Calculations on Ba2IrGa2 in R-3m with r²SCAN+rVV10 yield a mean atomic volume of 31 Å3/atom.